gaseous WF5(NEtMe), name: (ethylmethylamido)pentafluorotungsten by G0W0@ωB97X-D3(BJ)//ωB97X-D3(BJ) (remark: not checked against measurements) → IE of occupied level 7, numbered from the top with degenerate levels merged 14.7 eV, IE of occupied level 8, numbered from the top with degenerate levels merged 14.8 eV, IE of occupied level 9, numbered from the top with degenerate levels merged 15.0 eV, IE of occupied level 10, numbered from the top with degenerate levels merged 15.1 eV, IE of occupied level 11, numbered from the top with degenerate levels merged 15.4 eV, IE of occupied level 12, numbered from the top with degenerate levels merged 15.6 eV
gaseous NbMe, name: methylniobium by G0W0@ωB97X-D3(BJ)//ωB97X-D3(BJ) (remark: not checked against measurements) → IE of occupied level 7, numbered from the top with degenerate levels merged 21.1 eV, IE of occupied level 8, numbered from the top with degenerate levels merged 37.6 eV, IE of occupied level 9, numbered from the top with degenerate levels merged 38.7 eV
gaseous PdCl2(cod), name: dichloro(1,5-cyclooctadiene)palladium by G0W0@ωB97X-D3(BJ)//ωB97X-D3(BJ) (remark: not checked against measurements) → IE of occupied level 7, numbered from the top with degenerate levels merged 11.4 eV, IE of occupied level 8, numbered from the top with degenerate levels merged 12.3 eV, IE of occupied level 9, numbered from the top with degenerate levels merged 12.3 eV, IE of occupied level 10, numbered from the top with degenerate levels merged 12.3 eV, IE of occupied level 11, numbered from the top with degenerate levels merged 12.7 eV, IE of occupied level 12, numbered from the top with degenerate levels merged 13.7 eV
gaseous BHMeCl, name: chloro(methyl)borane by G0W0@ωB97X-D3(BJ)//ωB97X-D3(BJ) → IE of occupied level 7, numbered from the top with degenerate levels merged 17.1 eV